First-principles data

Q: What does ωB97M-V/SMD//B3LYP-D4 give for the aqueous cleavage of the P-O bond of PO(OH)2-OSi(OH)3 (a cluster model of phosphosilicate glass) by F⁻ (associative attack at 1 molar etchant, with 3 more water molecules included explicitly) (remark: this method missed its lab check)?
A: The electronic energy of the reactant complex relative to the separated reactants is -111.6 kJ/mol, the electronic energy of the first transition state relative to the separated reactants (P-F forms and H transfer) is -10.5 kJ/mol, the electronic energy of the intermediate relative to the separated reactants (adduct) is -27.1 kJ/mol, the electronic energy of the second transition state relative to the separated reactants (P-O breaks and H transfer) is -5.3 kJ/mol and the electronic energy of the product complex relative to the separated reactants is -111.7 kJ/mol.

Task: estimate the ωB97M-V/SMD//B3LYP-D4 result for the reaction Si(OH)3-SiH3 + H2O (Si-Si cleavage, aqueous, Si cluster model) (model with 2 extra explicit waters, reacting associatively in pure water) (remark: this method missed its lab check).
Answer: electronic energy of the reactant complex relative to the separated reactants -43.0 kJ/mol, electronic energy of the first transition state relative to the separated reactants (Si-O forms and 2 H transfers) 34.6 kJ/mol, electronic energy of the first intermediate relative to the separated reactants (adduct) 33.4 kJ/mol, electronic energy of the second transition state relative to the separated reactants (H transfer) 33.4 kJ/mol, electronic energy of the second intermediate relative to the separated reactants (adduct) 6.4 kJ/mol and electronic energy of the third transition state relative to the separated reactants (Si-Si breaks) 59.7 kJ/mol

Task: estimate the ωB97M-V/SMD//B3LYP-D4 result for HBr attack on a Sn(OH)3-OSn(OH)3 cluster representing SnO2 with Sn–O bond rupture in aqueous medium (microsolvated by 3 additional H2O, c(preassociated etchant) = 1 mol/L, entering ligand first adds to the metal center) (remark: this method missed its lab check; includes the metal's uptake of water; the metal may hold too few waters; forms with a further bridge, which can be much lower, were left out).
Answer: electronic energy of the reactant complex relative to the separated reactants -167.0 kJ/mol, electronic energy of the first transition state relative to the separated reactants (Sn-Br forms and H transfer) -153.8 kJ/mol, electronic energy of the intermediate relative to the separated reactants (with the bond whole and a new group other than water on the metal) -197.2 kJ/mol, electronic energy of the second transition state relative to the separated reactants (Sn-O breaks) -154.8 kJ/mol and electronic energy of the product complex relative to the separated reactants -156.8 kJ/mol

Task: estimate the ωB97M-V/SMD//B3LYP-D4 result for the aqueous cleavage of the Si-O bond of Si(OH)3-OSi(OH)3 (a cluster model of SiO2) by HCl (3 further explicit waters, etchant at 1 mol/L, its parts already together, associative path) (remark: this method missed its lab check).
Answer: electronic energy of the reactant complex relative to the separated reactants -68.5 kJ/mol, electronic energy of the first transition state relative to the separated reactants (Si-Cl forms and 2 H transfers) 0.2 kJ/mol, electronic energy of the intermediate relative to the separated reactants (adduct) -1.8 kJ/mol, electronic energy of the second transition state relative to the separated reactants (Si-O breaks) 14.3 kJ/mol and electronic energy of the product complex relative to the separated reactants -16.2 kJ/mol